| formula | space group | case | theory | me* [m_0] |
|---|---|---|---|---|
| WMoSSe3 | Pm | nanosheet, 1 layer | r2SCAN+D3(BJ) | 0.43 |
| BeCdSSe | P3m1 | - | HSE06 | 0.20 |